{"formula": "Cu₂BeSiSe₄", "sg": "Pmn2₁, No. 31", "xc": "HSE06 hybrid DFT", "calculated smallest direct band-gap energy Eg,dir [eV]": 1.92}